{"formula": "O₆SnTa₂", "sg": "No. 12", "xc": "r2SCAN meta-GGA", "elastic stiffness constant C44 [GPa]": 40.4, "elastic stiffness constant C55 [GPa]": 53.9, "elastic stiffness constant C66 [GPa]": 46.9, "elastic stiffness constant C15 [GPa]": 24.8, "elastic stiffness constant C25 [GPa]": 10.7, "elastic stiffness constant C35 [GPa]": 7.2}
{"formula": "Ca₂N₄TaY", "sg": "No. 10", "xc": "r2SCAN meta-GGA", "elastic stiffness constant C44 [GPa]": 117, "elastic stiffness constant C55 [GPa]": 98.0, "elastic stiffness constant C66 [GPa]": 142, "elastic stiffness constant C15 [GPa]": 9.7, "elastic stiffness constant C25 [GPa]": 7.1, "elastic stiffness constant C35 [GPa]": -5.3}
{"formula": "Mn2O(BO3)", "sg": "P21/c", "xc": "r2SCAN+U", "elastic stiffness constant C46 [GPa]": -4.4}
{"formula": "HfNiSi₂Zr", "sg": "No. 12", "xc": "r2SCAN meta-GGA", "elastic stiffness constant C46 [GPa]": 13.8}
{"formula": "C₇H₁₀N₂O₂", "sg": "No. 2", "xc": "r2SCAN+rVV10", "elastic stiffness constant C11 [GPa]": 42.0, "elastic stiffness constant C12 [GPa]": 4.7, "elastic stiffness constant C13 [GPa]": 6.0, "elastic stiffness constant C22 [GPa]": 19.9, "elastic stiffness constant C23 [GPa]": 15.4, "elastic stiffness constant C33 [GPa]": 25.7}
{"formula": "Ca2RhIrGa", "sg": "Imm2", "xc": "r2SCAN meta-GGA", "elastic stiffness constant C44 [GPa]": 22.7, "elastic stiffness constant C55 [GPa]": 54.0, "elastic stiffness constant C66 [GPa]": 39.3}
{"formula": "AuCdSr", "sg": "No. 62", "xc": "r2SCAN meta-GGA", "elastic stiffness constant C11 [GPa]": 72.7, "elastic stiffness constant C12 [GPa]": 40.5, "elastic stiffness constant C13 [GPa]": 32.6, "elastic stiffness constant C22 [GPa]": 70.4, "elastic stiffness constant C23 [GPa]": 49.2, "elastic stiffness constant C33 [GPa]": 75.5}
{"formula": "Ga₃IrRh₂", "sg": "No. 123", "xc": "r2SCAN meta-GGA", "elastic stiffness constant C11 [GPa]": 313, "elastic stiffness constant C12 [GPa]": 177, "elastic stiffness constant C13 [GPa]": 175, "elastic stiffness constant C33 [GPa]": 314, "elastic stiffness constant C44 [GPa]": 78.7, "elastic stiffness constant C66 [GPa]": 78.6}
{"formula": "LaRhPdAl2", "sg": "P4/nmm", "xc": "r2SCAN meta-GGA", "elastic stiffness constant C11 [GPa]": 162, "elastic stiffness constant C12 [GPa]": 95.4, "elastic stiffness constant C13 [GPa]": 83.2, "elastic stiffness constant C33 [GPa]": 153, "elastic stiffness constant C44 [GPa]": 35.4, "elastic stiffness constant C66 [GPa]": 39.3}
{"formula": "CaZnBi2", "sg": "I4/mmm", "xc": "r2SCAN+rVV10", "elastic stiffness constant C11 [GPa]": 90.1, "elastic stiffness constant C12 [GPa]": 40.1, "elastic stiffness constant C13 [GPa]": 25.8, "elastic stiffness constant C33 [GPa]": 44.3, "elastic stiffness constant C44 [GPa]": 14.2, "elastic stiffness constant C66 [GPa]": 34.8}
{"formula": "Ag₃Mg₂Sc", "sg": "No. 123", "xc": "r2SCAN meta-GGA", "elastic stiffness constant C11 [GPa]": 88.2, "elastic stiffness constant C12 [GPa]": 56.5, "elastic stiffness constant C13 [GPa]": 73.4, "elastic stiffness constant C33 [GPa]": 86.1, "elastic stiffness constant C44 [GPa]": 49.7, "elastic stiffness constant C66 [GPa]": 52.4}
{"formula": "MgO₆Pd₂Pt", "sg": "No. 65", "xc": "r2SCAN meta-GGA", "elastic stiffness constant C11 [GPa]": 333, "elastic stiffness constant C12 [GPa]": 144, "elastic stiffness constant C13 [GPa]": 128, "elastic stiffness constant C22 [GPa]": 345, "elastic stiffness constant C23 [GPa]": 129, "elastic stiffness constant C33 [GPa]": 290}